DFT results

| crystal | symmetry | system | theory | remark | result |
|---|---|---|---|---|---|
| Pd$_2$Au$_2$Bi | P4/mbm, no. 127 | - | r2SCAN+SOC | - | electronic DOS in a window of about ±0.2 eV centered on the Fermi energy 0.457 states/eV per atom |
| Pt2Pd3Cu | P4/mmm | (110) surface, 3.9 Å film | HSEsol | doubtful | electronic DOS in a window of about ±0.2 eV centered on the Fermi energy 0.642 states/eV per atom |
| YPdAuAg | I-4m2 | (100) surface, 4.2 Å film | DFT-r2SCAN | doubtful | electronic DOS in a window of about ±0.2 eV centered on the Fermi energy 0.399 states/eV per atom |
| In$_4$Sn | P4/nbm, no. 125 | (100) facet, t$_{film}$ = 12.9 Å | DFT-PBEsol | doubtful | electronic DOS in a window of about ±0.2 eV centered on the Fermi energy 0.581 states/eV per atom |
| TaMn$_4$Al$_3$ | P4/mmm, no. 123 | - | r2SCAN+rVV10 | - | electronic DOS in a window of about ±0.2 eV centered on the Fermi energy 0.512 states/eV per atom; spin polarisation in the vicinity of the Fermi level -31.92 %; maximum local spin moment 3.445 μ_B |
| In$_3$AlN$_2$As$_2$ | Cm, no. 8 | - | DFT-HSE06 | - | electronic DOS in a window of about ±0.2 eV centered on the Fermi energy 0.099 states/eV per atom |
| Hf2NbGa | - | (110) film, about 7 Å thick | DFT-PBEsol | - | electronic DOS in a window of about ±0.2 eV centered on the Fermi energy 1.051 states/eV per atom |
| Ba$_4$Sr$_4$Ca$_5$ | I4/m, no. 87 | (100) facet, t$_{film}$ = 7.4 Å | AM05 | - | electronic DOS in a window of about ±0.2 eV centered on the Fermi energy 1.348 states/eV per atom |